DFT results

r2SCAN molecular dynamics run on initially bare monoclinic HfO2(-111), then modified (added HBr: 0.8 per nm²), recoil ejection of HfBr from the surface, kick along the outward normal to the group HfBr as a whole with ligands that it shared with its neighbours, which has 6 Hf-O and 2 Br-Hf bonds to the surface and whose Hf lies 2.03 Å below the highest atom, 1.31 nm² cell at 0 K, one trajectory after a recoil of 22.89 eV finished: polar emission angle of HfBrO2 on clearing the surface = 21 deg, surface-parallel component of the HfBrO2 translational energy at escape = 0.39 eV, kinetic energy of the HfBrO2 group about its centre of mass as it comes free = 1.93 eV, kinetic energy Ek of the slab as the HfBrO2 comes free of the surface = 1.96 eV, maximum atomic displacement in the slab as the HfBrO2 clears the surface = 0.71 Å